Calculated properties

Si3H8(ads) → SiH3SiHSiH3(ads) + H(ads) on Si-terminated IrSi(011), axes b < a < c, at an Si precoverage of 7.6 nm⁻², lateral cell area: 1.57 nm² by RPBE//rev-vdW-DF2 => ETS − E(separately adsorbed products) 1.22 eV, apparent activation energy relative to the gas-phase reactant 0.58 eV